potassium aluminate (I4̄2d, #122), neutral v_{K} defect | r²SCAN | energy of a vacancy of the least electronegative element: 4.00 eV | change of the net moment by a vacancy: 0.00 μB